Simulation summary

formula; symmetry; case; functional; remark; result
the reaction Ir(Me-amd)(CO)* → Ir(Me-amd)* + CO* on Al/Ir-terminated IrAl(110); -; Me-amd: N,N'-dimethylacetamidinate; RPBE//rev-vdW-DF2; this method puts whole depositions too far uphill; reaction energy with each species adsorbed separately -0.18 eV
CdTe; F4̄3m; cleavage fracture on (111) planes, fracture surfaces ending in Cd and Te layers respectively, originally 2.84 Å apart; DFT (r2SCAN); may depend on the slab's thickness; unrelaxed cleavage energy at full separation 1.600 J m⁻²
β-Ga2O3; C2/m; N on O's site, threefold (two tetrahedral Ga neighbors) O site, charge -1, no free-carrier scattering, 1e20 defects/cm³, averaged over directions; PBEsol (partly with r²SCAN force constants) + T-matrix and Boltzmann transport; "the same calculation in r2SCAN missed its lab check on dopants that give free carriers; the defect's scattering is probably a little low"; "κ_lat(200 K) 27.1 W/m·K; κ_lat(400 K) 11.9 W/m·K; κ_lat(600 K) 7.70 W/m·K"
the reaction Si(CH3)3(N(C(CH3)(NCH3))(CH3))* → Me-amd* + Si(CH3)3* on Ru(0001); -; Me-amd: N,N'-dimethylacetamidinate; RPBE//rev-vdW-DF2; the reactant is unbound in this method, so this means little; activation barrier relative to the adsorbed reactant 1.03 eV
bare NiSi(010), in the setting Pnma, whose b is the shortest axis versus amorphous SiO2 with 4.1 OH per nm²; -; "initial uptake of HfCl4 after the inhibitor (dimethylamino)trimethylsilane (100 Pa; a layer with a one-molecule gap in each cell wherever it stays, which leaves NiSi(010) with none), precursor at 10 Pa"; transition-state theory on rev-vdW-DF2//r²SCAN+rVV10 (no better than guessing on published processes); "this method missed its lab check on sticking probabilities; first steps on ideal surfaces, not a film's selectivity; one patch of a glass that a learned potential made; the limits are for a further step that takes 1 s or no time; the slab has a lower form; this approach missed its lab check on selectivity; uptake on NiSi(010) may be too high; uptake on SiO2 may be too high"; "lower bound of log10 of the NiSi(010)-to-SiO₂ uptake-rate ratio at 250 °C -2.1; upper limit of lg(R_NiSi(010)/R_SiO₂) at T = 250 °C 3.4"
GaInO₄Zn; P2/m; (W_In–V_Ga) defect complex, Ga and Zn ordered in rows, charge +2, spin 1, on the In site with 6 O at a mean 2.19 Å, about C1 symmetry, nucleus: Ga with 5 O at 1.82 to 2.16 Å, 2.16 Å from the atom with the most spin; r²SCAN on HSE06 geometries; -; "nuclear quadrupole coupling constant (NQCC) of gallium-69 -14.4 MHz; net spin within the atom's Voronoi cell -0.007 electrons"
a-In–Ga–Zn–O with cation ratio In:Ga:Zn = 3:2:1; -; "O atom (bonded to 2 In, 1 Ga and 1 Zn; to 2 In and 1 Ga without the defect; 3.04 Å from the defect) at an O vacancy holding two H (charge 0; as two H on metals; the missing O was bonded to 2 In, 1 Ga and 1 Zn; nearest metals Zn at 1.9 Å, Ga at 2.1 Å, In at 2.5 Å, In at 3.1 Å and In at 3.6 Å)"; HSE06 on r²SCAN geometries; "such values missed their lab check; a learned potential made the glass"; ¹⁷O NMR quadrupolar coupling parameter C_Q 3.84 MHz
Σ5 (310)[001] symmetric tilt grain boundary in bcc Nb; -; -; DFT (r2SCAN); -; r_max of interstitial sites (site centre to nearest nucleus) 2.06 Å
diamond (C); -; (Al_C–Hᵢ) defect complex, charge 0, atom: C with 1 H at 1.10 Å, 3 C at 1.52 to 1.54 Å and 1 Al at 2.01 Å, 1.1 Å from the defect; r²SCAN ΔSCF; such values missed their lab check; "initial-state contribution to the C 1s core-level shift relative to the perfect crystal -0.09 eV; final-state contribution to the C 1s core-level shift relative to the perfect crystal -0.04 eV"
a Si dangling bond (backed by two Si and one O) near the interface of Al2O3 on Si(001); -; 0.6 Å into the Si from interface 1, the upper (001) face of Si against Al2O3, total charge 0, reaction: Si• + HCl → Si-Cl + H; DFT (r2SCAN); "one path at one site in one model; the released atom ends up bonded, not free; the products have a lower arrangement; not checked against measurements"; final-state energy, EFS, with the bare neutral dangling bond and HCl in the gas phase as the energy zero 0.18 eV
clean TiN(100); -; "H2 adsorbed on a full inhibitor layer of bis(dimethylamino)dimethylsilane (bound by SiMe2(NMe2)2 → SiC4H12N* + C2H6N*; 1.1 per nm²), surface cell area 1.78 nm²"; RPBE//r²SCAN+rVV10; r2SCAN+rVV10 missed its lab check on layers' densities and losses; adsorption energy of the intact molecule, negative when bound 0.33 eV
a single Mo adatom at a close-packed step of fcc Co(100); -; -; RPBE; the adatom is metastable, as it's lower once it enters or rearranges the surface; "distance to the nearest Co atom at the step's foot 2.38 Å; net Bader charge at the bottom of the step 0.38 e; magnitude of the Hirshfeld spin moment at the step's foot 1.05 μB"